Simulation summary

* 4H-SiC (space group P63mc), C on Si's site next to Ga on Si's site, 4H polytype, charge 0, spin 1/2, on the hexagonal site of Si and the quasi-cubic site of Si, about Cs symmetry, nucleus: C with 3 Si at 1.85 to 1.88 Å and 1 Ga at 1.98 Å, 3.28 Å from the atom with the most spin, mean of 2 alike: HSE06 hybrid DFT isotropic ¹³C hyperfine coupling a 6.38 MHz, axial ¹³C hyperfine coupling b (A∥ = a + 2b) 7.39 MHz, net spin on the atom (in its Voronoi cell) 0.067 electrons, net s spin on the atom (in its PAW sphere) 0.002 electrons, net p spin on the atom (in its PAW sphere) 0.040 electrons